Simulation summary

Formula	System	Method	Largest C–Mn–C bond angle [degrees]
gaseous MnBr(CO)5	name: bromopentacarbonylmanganese	ωB97X-D3(BJ)	171